Task: estimate the r2SCAN+rVV10 result for NaSbN2 [R-3m].
Answer: density 5.81 g/cm³ and cohesive energy 3.44 eV/atom

Q: What does DFT (PBEsol) give for Ca2NiSi3 (calcium nickel silicide) [Fddd]?
A: The density is 3.19 g/cm³, the energy above competing phases is 35 meV/atom and the states at Fermi level is 0.44 per eV per atom.

Task: estimate the DFT (r2SCAN) result for Sc2TaC2Br [R-3m].
Answer: density 6.42 g/cm³, energy above competing phases 183 meV/atom, cohesive energy 6.33 eV/atom and states at Fermi level 0.35 per eV per atom

Q: What does DFT (r2SCAN) give for Cu2MoO4 (copper molybdenum oxide) [Fddd]?
A: The density is 4.64 g/cm³, the energy above competing phases is 52 meV/atom and the cohesive energy is 4.90 eV/atom.